{"compound": "VW3P8", "space_group": "Cm, No. 8", "method": "r²SCAN", "maximum ρλ over the transport axes [×10⁻¹⁶ Ω m²]": 63.3, "degree of spin polarization of the current [%]": 35}
{"compound": "EuIr3Ge7", "space_group": "R-3c", "method": "r²SCAN", "maximum ρλ over the transport axes [×10⁻¹⁶ Ω m²]": 82.1}
{"compound": "AgAuSn", "space_group": "R-3m", "method": "r²SCAN", "maximum ρλ over the transport axes [×10⁻¹⁶ Ω m²]": 23.1}
{"compound": "TbAu2Si2", "space_group": "I4/mmm, No. 139", "method": "r²SCAN", "maximum ρλ over the transport axes [×10⁻¹⁶ Ω m²]": 18.0}
{"compound": "Sc2NiSi2", "space_group": "C2/m, No. 12", "method": "r²SCAN", "maximum ρλ over the transport axes [×10⁻¹⁶ Ω m²]": 27.2, "degree of spin polarization of the current [%]": 18}
{"compound": "Y2As", "space_group": "Cmcm", "method": "r2SCAN+rVV10", "maximum ρλ over the transport axes [×10⁻¹⁶ Ω m²]": 34.6, "degree of spin polarization of the current [%]": 44}
{"compound": "HfZrRh", "space_group": "I4mm, No. 107", "method": "r²SCAN", "maximum ρλ over the transport axes [×10⁻¹⁶ Ω m²]": 16.4}
{"compound": "CaPt5As", "space_group": "R-3, No. 148", "method": "r²SCAN", "maximum ρλ over the transport axes [×10⁻¹⁶ Ω m²]": 29.4}
{"compound": "TlPu2F8", "space_group": "C2/m, No. 12", "method": "r2SCAN+U", "maximum ρλ over the transport axes [×10⁻¹⁶ Ω m²]": 249, "degree of spin polarization of the current [%]": 100}
{"compound": "Co2AuZn3", "space_group": "Cmmm", "method": "r²SCAN", "maximum ρλ over the transport axes [×10⁻¹⁶ Ω m²]": 14.7, "degree of spin polarization of the current [%]": 88}
{"compound": "La2Ru12P7", "space_group": "P-6, No. 174", "method": "r²SCAN", "maximum ρλ over the transport axes [×10⁻¹⁶ Ω m²]": 61.2}
{"compound": "LaAuGe", "space_group": "P-6m2, No. 187", "method": "r²SCAN", "maximum ρλ over the transport axes [×10⁻¹⁶ Ω m²]": 28.2}
{"compound": "Ni2HfGe", "space_group": "Cmcm, No. 63", "method": "r²SCAN", "maximum ρλ over the transport axes [×10⁻¹⁶ Ω m²]": 22.9}
{"compound": "YAg5Al7", "space_group": "Imm2", "method": "r²SCAN", "maximum ρλ over the transport axes [×10⁻¹⁶ Ω m²]": 24.2}
{"compound": "SrSn", "space_group": "Cmcm", "method": "r²SCAN", "maximum ρλ over the transport axes [×10⁻¹⁶ Ω m²]": 68.0}
{"compound": "Y4Mg5Ni2", "space_group": "P2/m, No. 10", "method": "r²SCAN", "maximum ρλ over the transport axes [×10⁻¹⁶ Ω m²]": 23.3}